Calculated properties

- free-standing (001) slab of monoclinic (P21/c) HfO2 with 6 cation layers, 2×1 cell, bare, doped with 1 N for O and 1 F for O per 53 Å² cell, dopants in the second cation layer: LDA on r2SCAN+rVV10 geometries (remark: the same calculation in r2SCAN+rVV10 missed its lab check) dopant segregation energy with respect to the film centre (negative if favourable) -0.029 eV per N